According to r2SCAN+rVV10, rock salt GaN with Mg on 6.25% of the cation sites and Mo on 2.08% of the cation sites (stress-free, one quasi-random Ga44Mg3MoN48 cell) has a mean Bader charge of Ga of 1.75 e, a mean Bader charge of Mg of 1.72 e, a mean Bader charge of Mo of 2.33 e and a mean Bader charge of N of -1.76 e.